orthorhombic-phase (100) HfO$_{2}$ on top of a-Al$_{2}$O$_{3}$, Hf atom (bonded to 7 O at 2.04 to 2.26 Å; 6.4 Å into the orthorhombic HfO2 from the interface) in a stack
functional: HSE06 ΔSCF
remark: atoms' shifts narrowly missed their lab check; one small model of the interface; the frozen core made Hf's shifts 21% too large in test molecules
Hf 4f binding energy shift with respect to the average peak position within the orthorhombic HfO$_{2}$: -0.10 eV

wurtzite AlN with Zn on 8.33% of the cation sites and Hf on 8.33% of the cation sites, stress-free, one quasi-random Al40Zn4Hf4N48 cell, single domain
functional: r2SCAN+rVV10
clamped-ion piezoelectric coefficient e33: -0.51 C/m²
ion-relaxation contribution to e33: 2.27 C/m²
clamped-ion C33: 442 GPa

electron-impact ion-pair formation from gas-phase NiCl$_{2}$(PH$_{3}$) producing NiCl$_{2}$⁻ and PH$_{3}$⁺
functional: ωB97M-V//ωB97X-D3(BJ)
remark: not checked against measurements
thermochemical threshold at 0 K: 7.65 eV

an interstitial N2 molecule in amorphous In-Zn oxide (In:Zn = 1:1), charge 0, as an N2 molecule, with N bonded to In at 2.41 Å, and N bonded to no metal
functional: r2SCAN meta-GGA
remark: a learned potential made the glass
length of the N-N bond: 1.101 Å
ω$_{max}$ of the defect (harmonic, host fixed): 2298 cm⁻¹
mean q$_{Bader}$ of that N: -0.08 e

Al in place of one Ti atom 4.6 Å below the Si/Ti-terminated C54-TiSi2(131) surface, axes a < b < c
functional: rev-vdW-DF2
remark: this method missed its lab check on pure metals
Al_Ti defect formation energy with chemical potentials from solid Al and solid Ti: 2.68 eV

monoclinic HfO$_{2}$ (space group P2$_{1}$/c), point defect $\mathrm{Ru_{Hf}}$, charge -1, spin 1/2, about C1 symmetry, nucleus: O with 1 Ru at 2.00 Å and 2 Hf at 2.04 to 2.06 Å, 2.0 Å from the atom with the most spin
functional: r2SCAN on HSE06 geometries
¹⁷O quadrupole coupling constant: -3.55 MHz
net unpaired spin inside the atomic Voronoi polyhedron: 0.023 electrons

the gas-phase dissociative ionization e⁻ + CHF=CF → C2HF + F⁺ + 2 e⁻, parent molecule: 1,2-difluorovinyl radical
functional: ωB97M-V//ωB97X-D3(BJ)
remark: not checked against measurements
thermochemical threshold at 0 K: 19.80 eV

a-In-Ga-O (cation ratio In:Ga = 1:5), Ga atom (neighbours O at 1.83, 1.84, 1.88 and 1.94 Å; nearest metal Ga at 2.80 Å; 2.63 Å from the defect) at interstitial H (charge 0; as H on metal; nearest metals Ga at 2.1 Å, Ga at 2.1 Å, Ga at 2.6 Å, Ga at 3.0 Å and Ga at 3.1 Å)
functional: LAK on r2SCAN geometries
remark: a learned potential made the glass; this form is never the stable one in HSE06
integrated s spin density within the atom's PAW sphere: -0.002 electrons
on-site p spin magnetisation within the PAW radius: -0.003 electrons
d spin density integrated over the atom's PAW sphere: -0.001 electrons

amorphous AlN, one H2 molecule, at one cell's bottleneck, in a ring of 4 Al and 4 N atoms, centred 1.72 Å from the nearest atom of the undisturbed glass, closest contact H to N 1.65 Å
functional: transition-state theory on r2SCAN+rVV10
remark: not checked against measurements; a learned potential made the glass; for the intact gas, which may also react with the glass; uncertain by an order of magnitude or more; a real film may be far more permeable
log₁₀[P/(mol m⁻¹ s⁻¹ Pa⁻¹)] (that cell, dilute gas, 25 °C): -65.3
log₁₀[P/(mol m⁻¹ s⁻¹ Pa⁻¹)] (that cell, dilute gas, 200 °C): -46.2
log₁₀[P/(mol m⁻¹ s⁻¹ Pa⁻¹)] (that cell, dilute gas, 400 °C): -36.6

amorphous Si3N4 with 4.3 NH2 and 4.3 NH per nm², C atom (bonded to 3 H and Ga; one of 3 alike) of intact adsorbed GaMe3, coverage 0.86 per nm²
functional: HSE06 ΔSCF on r2SCAN+rVV10 geometries
remark: its lab check passed, but had no case like this; one small patch, and a learned potential made the glass; the surface is metastable, as it has a lower form
C 1s BE (vs. E$_{vac}$ of the adsorbate-free surface, one-point calibration to experiment): 287.30 eV

model native oxide of W: a-WO$_{3}$, 4.1 OH nm⁻², (ethylcyclopentadienyl)(pyrrolyl)ruthenium adsorbed, A = 1.46 nm², P = 10 Pa
functional: transition-state theory on r2SCAN+rVV10
remark: not checked against measurements; one patch of a glass that a learned potential made
log10 θ$_{mol}$,eq (fractional, non-reactive) at 250 °C: -1.2

adsorbed SiCl$_{2}$SiCl$_{3}$ on the Mo–Si-terminated t-MoSi$_{2}$(110) surface (t = tetragonal)
functional: optB88-vdW//rev-vdW-DF2
remark: the same calculation in rev-vdW-DF2 missed its lab check
ΔE$_{f}$ (vs. HCl(g), SiH$_{4}$(g), H$_{2}$(g)): -6.44 eV